Crystal, Space group, System, Method, "Near-Fermi-level density of states (DOS, window half-width ≈ 0.2 eV) [states/eV per atom]"
SrAgZnSi2 (100) surface, I-4m2, thickness t = 6.4 Å, HSE03, 0.375